First-principles data

We ran r2SCAN+DMFT at 600 K on monoclinic GaRuO4 in P2_1/c (double counting: following, kelvin: 600) and found that its magnetic-ion character at the poorer band edge in DMFT, set to 0 if gapless or if a wide band determines the gap is 0.00 %.
When VFe3Si2 in C2/m (double counting: fixed, kelvin: 600) is calculated with r2SCAN+DMFT at 600 K with a fixed double counting, the magnetic-ion character at the poorer band edge in DMFT, set to 0 if gapless or if a wide band determines the gap is 0.00 %.
When hexagonal MnRuAs in P-62m (double counting: fixed, kelvin: 600) is calculated with r2SCAN+DMFT at 600 K with a fixed double counting, the magnetic-ion character at the poorer band edge in DMFT, set to 0 if gapless or if a wide band determines the gap is 0.00 %.
When orthorhombic CaVO3 in Pnma (double counting: following, kelvin: 600) is calculated with r2SCAN+DMFT at 600 K, the magnetic-ion character at the poorer band edge in DMFT, set to 0 if gapless or if a wide band determines the gap is 0.00 %.
We ran r2SCAN+DMFT at 600 K with a fixed double counting on hexagonal Mn6Si2B in P-62m (double counting: fixed, kelvin: 600) and found that its magnetic-ion character at the poorer band edge in DMFT, set to 0 if gapless or if a wide band determines the gap is 0.00 %.
When tetragonal Fe8Pt in I4/mmm (double counting: fixed, kelvin: 600) is calculated with r2SCAN+DMFT at 600 K with a fixed double counting, the magnetic-ion character at the poorer band edge in DMFT, set to 0 if gapless or if a wide band determines the gap is 0.00 %.
We ran r2SCAN+DMFT at 600 K on orthorhombic MgV2O5 in Cmcm (double counting: following, kelvin: 600) and found that its magnetic-ion character at the poorer band edge in DMFT, set to 0 if gapless or if a wide band determines the gap is 84 %.
We ran r2SCAN+DMFT at 600 K with a fixed double counting on monoclinic CuV5O12 in C2 (double counting: fixed, kelvin: 600) and found that its magnetic-ion character at the poorer band edge in DMFT, set to 0 if gapless or if a wide band determines the gap is 0.00 %.